Simulation summary

wurtzite Al0.67Sc0.33N(0001) thin-film capacitor with its top and bottom Pt(111) electrodes shorted together, 8 cation planes thick, ordered alloy with zigzag chains of the rarer cation, fcc Pt strained to fit the film, abrupt single-domain model, with Nb in place of the metal of the electrode's first plane at its top interface by r²SCAN+rVV10 (remark: not checked against measurements; an electrode reconstructed; such voltages were far off in lab checks, mostly with the wrong sign) => built-in potential at zero displacement field (top minus bottom electron barrier) -0.76 V